{"formula": "elemental silicon", "case": "(Ag_Si + H_i) complex, charge +1, spin 1/2, about C1 symmetry, nucleus: Ag with 1 H at 1.77 Å and 4 Si at 2.40 to 2.77 Å, part of the defect, 2.52 Å from the atom with the most spin", "xc": "HSE06", "net spin within the atom's Voronoi cell [electrons]": 0.132, "net s-electron spin within the atom's projector augmented-wave sphere [electrons]": -0.001, "spin-up minus spin-down p occupation in the atom's PAW sphere [electrons]": 0.027, "d-orbital spin population in the atom's PAW sphere [electrons]": 0.018}
{"formula": "3C-carborundum", "sg": "F-43m, no. 216", "case": "(V_C + V_Si) complex, 3C polytype, charge +1, spin 3/2, about C3v symmetry, nucleus: Si with 3 C at 1.86 to 1.87 Å, 3.78 Å from the atom with the most spin, mean of 3 alike", "xc": "HSE06", "remark": "a state with opposed spins is lower; not HSE06's ground state", "net spin within the atom's Voronoi cell [electrons]": 0.010, "spin-up minus spin-down p occupation in the atom's PAW sphere [electrons]": 0.002}
{"formula": "baddeleyite-type hafnium(IV) oxide", "case": "Fe_Hf defect, charge -2, spin 2, about C1 symmetry, nucleus: Hf with 7 O at 1.96 to 2.29 Å, 3.85 Å from the atom with the most spin", "xc": "r²SCAN on HSE06 geometries", "net spin within the atom's Voronoi cell [electrons]": 0.004}
{"formula": "sinoite (disilicon dinitride oxide)", "case": "Al_Si defect, charge 0, spin 1/2, about C1 symmetry, nucleus: Si with 1 O at 1.61 Å and 3 N at 1.71 to 1.76 Å, 1.76 Å from the atom with the most spin, mean of 2 alike", "xc": "HSE06", "net spin within the atom's Voronoi cell [electrons]": -0.003, "net s-electron spin within the atom's projector augmented-wave sphere [electrons]": -0.003, "spin-up minus spin-down p occupation in the atom's PAW sphere [electrons]": -0.008, "d-orbital spin population in the atom's PAW sphere [electrons]": 0.003}
{"formula": "zinc-blende Si0.5Ge0.5", "sg": "F-43m, no. 216", "case": "(C_Si + V_Si) complex, an ordered alloy, charge -1, spin 1/2, about Cs symmetry, nucleus: C with 4 Ge at 2.07 to 2.09 Å, part of the defect, 4.51 Å from the atom with the most spin", "xc": "r²SCAN on HSE06 geometries", "remark": "the ground state is unsure; may be spin-contaminated", "net spin within the atom's Voronoi cell [electrons]": -0.023}
{"formula": "α-quartz SiO2", "sg": "P3221", "case": "P on Si's site, charge 0, spin 1/2, about C2 symmetry, nucleus: Si with 4 O at 1.60 to 1.62 Å, 4.5 Å from the atom with the most spin, mean of 2 alike", "xc": "PBEsol on HSE06 geometries", "remark": "this charge is never the stable one", "net spin within the atom's Voronoi cell [electrons]": 0.000}
{"formula": "beta-trisilicon tetranitride", "case": "(Al_Si + C_N) complex, charge +1, spin 1/2, on the N site with 3 Si at a mean 1.73 Å, about C1 symmetry, nucleus: Si with 3 N at 1.71 to 1.73 Å and 1 C at 1.93 Å, 1.93 Å from the atom with the most spin, the higher in isotropic coupling's size of 2 such", "xc": "DD-PBE0 on HSE06 geometries", "net spin within the atom's Voronoi cell [electrons]": 0.002}
{"formula": "HfZrO4", "sg": "Pc", "case": "vacancy of Hf next to a vacancy of O, polar orthorhombic phase, Hf and Zr in alternate (001) planes, charge -3, spin 1/2, on the O site with 2 Hf and 1 Zr at a mean 2.11 Å, about C1 symmetry, nucleus: Hf with 7 O at 2.04 to 2.24 Å, 3.4 Å from the atom with the most spin", "xc": "r²SCAN on HSE06 geometries", "net spin within the atom's Voronoi cell [electrons]": 0.005}